First-principles data

- SiO2 on strained Si0.75Ge0.25(001), lattice-matched in-plane to Si, Si dangling bond (backed by two Si and one Ge, a centre of the Pb family) with added Br near the interface, 0.9 Å deep in Si0.75Ge0.25, measured from interface 1: HISS (remark: one site in one model; shallow levels aren't counted; a lower structure may be missing) stable charge across the gap of Si0.75Ge0.25 0.00 e